{"formula": "ZrO2", "sg": "P42/nmc", "case": "+3% [110] uniaxial strain, lateral dimensions fixed", "xc": "PET-MAD-S 1.6 (machine-learned potential)", "elastic strain energy [meV atom⁻¹]": 13.95, "longitudinal stress in uniaxial tension (+) or compression (−) [GPa]": 12.86}